Computed values

| Formula | Symmetry | Theory | Result |
|---|---|---|---|
| Li4TiO4 | I222, no. 23 | r2SCANh | computed lowest direct bandgap 6.32 eV; crystallographic density Dx 2.46 g/cm3 |
| VWO4 | Cmmm, no. 65 | r2SCAN+U | crystallographic density Dx 7.58 g/cm3; energy relative to the most stable decomposition products -21 meV/atom |